When the gas-phase abstraction Ti(N(CH3)2)2Cl2 + SiH3 → Ti(N(CH3)2)2Cl + SiH3Cl is calculated with ωB97X-D3(BJ), the Hirshfeld stockholder charge on the first product's titanium atom is 0.46 e, the new Si–Cl bond length in the second product is 2.05 Å, the Si–Cl Mayer bond order in the second product (new bond) is 1.13 and the Hirshfeld partial charge q(Si) in the second product is 0.34 e.